We ran HSE06 on r2SCAN geometries on an O atom (bonded to 2 Ga and 1 Zn at 1.88 to 2.00 Å) in a-InGaZnO4 obtained at a quenching rate of 270 K ps⁻¹ (defect-free, melt-quenched sample 7) (remark: such values missed their lab check; a learned potential made the glass) and found that its ¹⁷O QCC (C_Q) is 5.10 MHz.
We ran DFT-r2SCAN on an O atom (of a hydroxyl; neighbours In at 2.16 Å (which has 6 O), In at 2.45 Å (6 O); H at 0.970 Å; 0.97 Å from the defect) at interstitial H (charge +1; as a hydroxyl; nearest metals In at 2.5 Å, In at 2.7 Å, Ga at 3.0 Å, In at 3.2 Å and In at 3.3 Å) in amorphous oxide with a metal composition of In:Ga:Zn = 1:4:1 (remark: such values missed their lab check; a learned potential made the glass; the sign means little, as η is near 1) and found that its ¹⁷O QCC (C_Q) is 6.65 MHz and its electric-field-gradient (EFG) asymmetry η is 0.91.